DFT results

With GLLB-SC, we obtain for a free-standing 2D crystal of CdBr2 (bilayer, 0° twist, Br atop Cd) a theoretical smallest direct gap of 5.210 eV.